Calculated properties

Si-C bond breaking by acid hydrolysis (H3O⁺, aqueous) in the Si(OSiH3)(OH)2-CH3 cluster model of a low-dielectric-constant organosilicate, microsolvated by 3 additional H2O, c(etchant) = 1 mol/L, dissociative path / LC-ωPBE-D3(BJ)/SMD//B3LYP-D4 (remark: this method missed its lab check; probably too high, as the hydronium must stay beside the bond) / complexation free energy at 25 °C (reactant complex minus separated reactants): 30.3 kJ/mol / Gibbs energy of the first transition state relative to the separated reactants (Si-C breaks and H transfer, 25 °C): 179.6 kJ/mol / ΔG of INT relative to isolated reactants at 25 °C (bond broken, vacated site empty): 164.6 kJ/mol / Gibbs energy ΔG of the post-reactive complex relative to the reactants at infinite separation (25 °C): -42.1 kJ/mol
low-density a-InGaZnO4 model with ρ = 5.24 g·cm⁻³, O atom (bonded to 1 In, 1 Ga and 1 Zn; 3.28 Å from the defect) at interstitial H (charge -1; as H on metal; nearest metals In at 1.8 Å, Zn at 2.7 Å, Zn at 2.7 Å, Ga at 2.9 Å and Ga at 3.3 Å) / LAK on r2SCAN geometries (remark: such values missed their lab check; a learned potential made the glass; usually not the lowest form at this charge) / oxygen-17 quadrupolar coupling C_Q: 4.70 MHz